At the r2SCAN meta-GGA level, TiAlO₃ (R3̄) ((0001) plane strained biaxially by +1.5%, remaining dimensions unchanged) shows an average nearest-neighbor distance of 1.906 Å, a shortest Al–neighbor distance in the first coordination shell of 1.874 Å and a largest Al–ligand distance in the first coordination shell of 1.998 Å.
According to rVV10, C₆H₁₄N₂Te₁₀ (P1̄) (-2.4% strain along the [100] axis, no transverse cell relaxation) has an average nearest-neighbor distance of 1.529 Å, a shortest H–neighbor distance in the first coordination shell of 1.101 Å and a largest H–ligand distance in the first coordination shell of 1.742 Å.